First-principles data

Formula; Symmetry; System; Functional; Result
BeAg2SnS4; I-4; germanium dopant on a tin site, 1 in 4; DFT-r2SCAN; "cell parameter a 5.717 angstrom; lattice parameter c 10.20 angstrom; ⟨d⟩ from the doped site to its 4 NNs 2.246 angstrom; per-atom volume change ΔV/V0 -1.765 %"
Ba6Pd2Zn; -; (11-20) film, about 8 Å thick (on the ordered crystal's own axes); DFT-PBEsol; "cell parameter a 7.467 angstrom; lattice constant b 13.61 angstrom; mean nearest-neighbour (NN) spacing 3.009 angstrom; geometric thickness (center to center of the outermost atoms) 6.293 angstrom"
BaMg2Au2; I4/mmm; -; DFT-r2SCAN; "cell parameter a 4.458 angstrom; lattice parameter c 12.70 angstrom"
DyPd2Sn; Fm-3m; Ga substituting for Sn, 1 in 8; DFT-PBEsol; "cell parameter a 6.671 angstrom; ⟨d⟩ from the doped site to its 8 NNs 2.803 angstrom; per-atom volume change ΔV/V0 -0.821 %"